DFT results

AgCdGaTeSe2 [C2221] / r²SCAN / modulus of rigidity: 17 GPa / E: 45 GPa
TaW2B [Pmmn] / r²SCAN / modulus of rigidity: 185 GPa / E: 464 GPa
TiSn6O8 [F-43m] / r²SCAN / modulus of rigidity: 17 GPa / E: 44 GPa
germanium(IV) oxide [I41/amd] / r²SCAN / modulus of rigidity: 100 GPa / E: 257 GPa [experiment: GeO2 (amorphous): Young's modulus 43 GPa; GeO2 (rutile, P42/mnm): shear modulus 150.9 GPa (293 K, Hill average of single-crystal elastic constants, ultrasonic pulse)]
MgMn4S5 [R-3m] / r²SCAN / modulus of rigidity: 49 GPa / E: 123 GPa
ScHf2IrPt2SnBiSb [Imm2] / r²SCAN / modulus of rigidity: 64 GPa / E: 167 GPa
MgBeSi2N4 [Pmn21] / r²SCAN / modulus of rigidity: 133 GPa / E: 327 GPa
Mn2GeAs3 [Imm2] / r²SCAN / modulus of rigidity: 13 GPa / E: 37 GPa
Tl2Mg3Te4 [P-3m1] / r2SCAN+rVV10 / modulus of rigidity: 14 GPa / E: 35 GPa
CoFe2TeSe2 [Pmmn] / r²SCAN / modulus of rigidity: 13 GPa / E: 31 GPa
FeGaRh2O6 [Pc] / r2SCAN+U / modulus of rigidity: 101 GPa / E: 266 GPa
BiInSnGeTe6 [P-3] / r2SCAN+rVV10 / modulus of rigidity: 14 GPa / E: 34 GPa
BeGeF6 [R-3] / r²SCAN / modulus of rigidity: 61 GPa / E: 138 GPa
GaAl3Te6 [P1] / r2SCAN+rVV10 / modulus of rigidity: 18 GPa / E: 46 GPa
Ti2NbO [P21] / r2SCAN+rVV10 / modulus of rigidity: 94 GPa / E: 242 GPa
Ni2BeSi [Fm-3m] / PBEsol / modulus of rigidity: 78 GPa / E: 210 GPa